H4Hf4I4SeTe3 in #160 by LDA (remark: doubtful: it includes the strain energy of another functional's geometry) => energy of mixing from HfTeHI and HfSeHI in the R3m structure 1.871 meV/atom